Calculations on the ionization of neutral Ag(C2H4NO2)(H2O)3 in water yielding the Ag(C2H4NO2)(OH)⁻ anion, H⁺ and 2 H2O (ligand, in any protonation state: glycinate) with ωB97M-V/SMD//B3LYP-D4 with no outer waters and a literature proton hydration energy (remark: this method missed its lab check; the method's mean absolute error on like measurements is 4.1 log units) yield a pKa at 25 °C of 9.2 and a standard Gibbs energy of reaction at 25 °C of 52.4 kJ/mol.